formula  symmetry  case  theory  energy of formation [eV]
MgB₂O₄  #15  neutral V(B) center, B-rich  r2SCAN  10.36
Bi₃SbTe₂  #15  neutral V(Te) center, Te-rich  r2SCAN+rVV10  -0.36
AgCuHgSiS₄  #7  neutral V(Hg) center, Hg-rich  r2SCAN  1.01
LaIn₃S₆  #11  neutral V(S) center, S-rich  r2SCAN+rVV10  2.07
NaAlPo2  I4/mcm  neutral Al vacancy, Al-rich  r2SCAN+rVV10  2.87
YBiSe3  R3m  neutral Se vacancy, Se-rich  HSE06+D3  2.39
Zn₂BeSe₃  #119  neutral V(Se) center, Se-rich  r2SCAN+rVV10  3.70
GeTeSe  P21/m  neutral Ge vacancy, Ge-rich  r2SCAN+rVV10  1.19
Cu2ZnSiTe2S2  C2  neutral Cu vacancy, Cu-rich  r2SCAN  0.22
RbCuSe₄  #19  neutral V(Cu) center, Cu-rich  r2SCAN  1.07
SrRhPb  #12  neutral V(Sr) center, Sr-rich  r2SCAN  3.10
NaMgN  #129  neutral V(N) center, N-rich  r2SCAN  2.45
Li₂Nb₄O₁₁  #15  neutral V(O) center, O-rich  r2SCAN  4.25
Y₂NiS  #63  neutral V(S) center, S-rich  r2SCAN  4.93
HgIn₂Te  #166  neutral V(Hg) center, Hg-rich  r2SCAN+rVV10  0.83
Bi₃OSe₃  #176  neutral V(Bi) center, Bi-rich  r2SCAN+rVV10  -0.36
brannerite-type ThTi₂O₆  -  neutral V(O) center, O-rich  r2SCAN  5.55
KFePO4  P21/c  neutral O vacancy, O-rich  r2SCAN+U  4.65
Tl₂BiSbTe₄  #10  neutral V(Te) center, Te-rich  r2SCAN+rVV10  1.75
MgCdZn₂Se₄  #121  neutral V(Cd) center, Cd-rich  r2SCAN+rVV10  3.86
Fe₁₃Co₃  #123  neutral V(Co) center, Co-rich  r2SCAN  2.52
Ag₂ZnSnTe₃S  #8  neutral V(Zn) center, Zn-rich  r2SCAN+rVV10  1.68
Y2Rh3Sn5  Cmc21  neutral Y vacancy, Y-rich  r2SCAN  2.99
HfNbC₂  #160  neutral V(C) center, C-rich  r2SCAN  -0.03